{"compound": "Sc5Se7", "space_group": "C2/m", "method": "r2SCAN", "first-neighbor distance r(Sc–Se) [Å]": 2.64}
{"compound": "neodymium manganese silicide (NdMn2Si2)", "space_group": "I4/mmm", "method": "r2SCAN", "dNN(Si–Si) [Å]": 2.46, "first-neighbor distance r(Mn–Si) [Å]": 2.48, "first-neighbor distance r(Nd–Si) [Å]": 3.16}